At the PBEsol level, trigonal Ru<sub>6</sub>PtNi<sub>2</sub> in P-3m1 (pressure: 3 GPa) shows a cell volume per atom of 13 Å³/atom. According to r2SCAN, tetragonal W<sub>2</sub>Ni<sub>6</sub>SiGe<sub>3</sub> in I4mm (in the W<sub>2</sub>Ru<sub>6</sub>SiGe<sub>3</sub> lattice) has a computed band gap of 0.0 eV.